Simulation summary

r2SCAN+rVV10 gives a freestanding (001)-oriented HfO2 thin film 6 cation layers thick, cut from the ferroelectric orthorhombic Pca2_1 phase (polar axis c, 1×2 cell, with 2 × (OH⁻ added on the positive face and H⁺ added on the negative face), doped with 1 N for O and 1 F for O per 52 Å² cell, dopants in the outermost cation layer at the polarization's negative face) (remark: not checked against measurements) a solution energy (taking up HF and NH3 and giving off H2O) of 0.161 eV per N.
r2SCAN on r2SCAN+rVV10 geometries gives a freestanding (001)-oriented Hf0.5Zr0.5O2 thin film 6 cation layers thick, cut from the ferroelectric orthorhombic Pca2_1 phase (polar axis c, Hf and Zr in alternate planes, 1×2 cell, with 2 × (OH⁻ added on the positive face and H⁺ added on the negative face), doped with 2 N for O and 1 O vacancy per 53 Å² cell, dopants in the outermost cation layer at the polarization's negative face) (remark: not checked against measurements; includes a lasting rearrangement of the host) a ΔE_sol (reactant NH3, product H2O) of 1.980 eV per N.
r2SCAN+rVV10 predicts that an M-phase (P21/c) ZrO2 (-111) film with 6 layers of metal ions and vacuum on both sides (bare, doped with 2 N for O and 1 O vacancy per 44 Å² cell, dopants in the second cation layer) (remark: not checked against measurements) has a ΔE_sol (reactant NH3, product H2O) of 3.111 eV per N and a change in vacuum-level offset upon doping (face nearer the dopants minus far face) of 0.29 eV.